Computed values

We ran B3LYP-D4/C-PCM on the transition state of the first step in aqueous-phase Y-O cleavage of the Y2O3 model compound Y(OH)2(H2O)-OY(OH)2(H2O) by HF plus H3O⁺ (3 further explicit waters, etchant at 1 mol/L, its parts already together, a path on which the metal first binds the new group; at this point: Y-F forms) and found that its magnitude of the imaginary vibrational frequency is 95 cm⁻¹. When the elementary step *CO → *C + *O on Mo(321) in the presence of 9.0 preadsorbed CO per nm² (1.11 nm² cell) is calculated with harmonic transition-state theory on rev-vdW-DF2 (remark: this method missed its lab check on clean surfaces' barriers; the layer has a lower arrangement that the search missed; the surface itself rearranges; counts from the reactant's rearranged layer; the search may have missed a lower arrangement of the layer; any barrier to entering the layer is left out; no saddle was found on the path), the base-10 logarithm of the reaction probability per incident gas molecule at 300 °C, if not blocked by the layer is 0.0. We ran r²SCAN on HSE06 geometries on a substitutional Ge atom neighboring a substitutional Mg atom in diamond (carbon) (charge -1, spin 1/2, about Cs symmetry, nucleus: C with 3 C at 1.45 to 1.53 Å and 1 Mg at 1.84 Å, 2.25 Å from the atom with the most spin) (remark: in a test radical the isotropic part was over 25% off the all-electron value) and found that its A_iso(¹³C) is 136 MHz and its b(¹³C) (where A∥ = a + 2b) is 39.7 MHz. We ran HSE06+D3(BJ)//r²SCAN+rVV10 on a 4-atom magnesium cluster supported on bare β-Si3N4(0001) (lowest form found, unreacted with the surface) (remark: the same calculation in r2SCAN+rVV10 missed its lab check; the intact adatom is only metastable; the surface is metastable, as it has a lower form) and found that its binding energy per atom relative to isolated adatoms (positive = bound) is -0.06 eV. We ran HSE06 hybrid DFT on N-on-O substitution close to the Al2O3/Al0.25Ga0.75N(0001) heterointerface (1.0 Å into the amorphous Al2O3 from interface 1, the Ga face, (0001), of Al0.25Ga0.75N against Al2O3, at a site bonded to 2 Al + 1 Ga) (remark: one site in one model; includes a wider rearrangement of the stack; not converged with the cell's size; this method missed its lab check; includes rebonding) and found that its mass-weighted displacement ΔQ between charge states +2 and 0 is 15.5 amu^½ Å. We ran LAK with a full core hole on r²SCAN geometries on an O atom (neighbours Ga at 1.91 Å (which has 4 O), Ga at 1.91 Å (4 O), In at 2.33 Å (5 O), In at 2.42 Å (6 O)) in reduced-density amorphous InGaZnO4 (ρ = 5.24 g cm⁻³) (defect-free, quenched sample 5, 1 eV broadening, energy scale calibrated to ZnO's measured peak) (remark: such values missed their lab check; a learned potential made the glass) and found that its onset energy of the oxygen K-edge NEXAFS spectrum at the 0.25 Mb level is 532.45 eV, its O K-edge XAS intensity-weighted average energy (IWAE, 528–548 eV) is 538.37 eV, its 1st peak energy in O K-XANES (of 2 peaks) is 534.3 eV and its E_peak (O K-edge XAS, 2nd of 2 peaks) is 537.7 eV. We ran GGA-PBEsol on the band of the bend of CH bonded to two C and Ir (the 5th highest in wavenumber of 5 such; 3 modes per cell) at the reacting site after the step RuCp2 → Ru(C5H5)* + C5H5* on adsorbate-free Ir(111) (1.0 nm² cell) (remark: such values missed their lab check in r2SCAN+rVV10; the product may have lower forms) and found that its harmonic band position averaged over modes with intensities as weights is 801 cm⁻¹. When Si at the B position in h-boron nitride [P6_3/mmc] (at the measured lattice, charge 0, spin 1/2, about C3v symmetry, nucleus: B with 3 N at 1.45 Å, 3.28 Å from the atom with the most spin, mean of 3 alike) is calculated with DD-PBE0 on HSE06 geometries, the a_iso(¹¹B) is -1.27 MHz, the b(¹¹B) (A∥ = a + 2b) is 1.00 MHz, the ¹¹B nuclear quadrupole coupling eQV_zz/h is 3.75 MHz and the site spin magnetisation (Voronoi-cell integration) is 0.013 electrons.